First-principles data

With r2SCAN meta-GGA, we obtain for an O vacancy holding one H in amorphous InGaZnO4 (charge +1, with H bonded to Zn at 1.70 Å, Zn at 1.99 Å, In at 2.07 Å, and 2.62 Å from the nearest O) (remark: a learned potential made the glass; this method's wavenumbers just missed their lab check) a highest harmonic wavenumber of H of 1291 cm-1 and a Bader charge of H of -0.46 e.

With transition-state theory on r2SCAN+rVV10, we obtain for the reaction O-Ru(C5H5)* + H2O → O-Ru(OH)* + CpH (co-reactant's ligand exchange; following O-H* + RuCp2 → O-Ru(C5H5)* + CpH; the grafted Ru is bonded to one O and one OH of the surface) on SiO₂(101) surface (α-cristobalite) bearing 4.9 OH/nm² as single silanols (cell cross-section 1.63 nm² parallel to the surface) (remark: this method missed its lab check on barriers; a lower path may exist; a spin crossing wasn't calculated; the products lie above the transition state) a log10 of the rate of crossing the barrier in s⁻¹ (from the gas at 1 Torr, per free site, 200 °C) of -1.4, a log10 of the rate of crossing the barrier in s⁻¹ (from the gas at 1 Torr, per free site, 300 °C) of -1.0, a log10 of the rate of crossing the barrier in s⁻¹ (from the gas at 1 Torr, per free site, 400 °C) of -0.7, a log10 of the rate constant of crossing the barrier in s⁻¹ (from the adsorbed state, 100 °C) of -3.4, a log10 of the rate constant of crossing the barrier in s⁻¹ (from the adsorbed state, 200 °C) of -0.2 and a log10 of the rate constant of crossing the barrier in s⁻¹ (from the adsorbed state, 300 °C) of 1.9.